Simulation summary

formula, symmetry, case, theory, intrinsic resistivity at 300 K [micro-ohm cm]
Ta5Sc, Cmmm, using the ScMo5 cell parameters, r2SCAN, 47
AuZn3, P63/mmc, on the lattice of PdZn3, r2SCAN, 5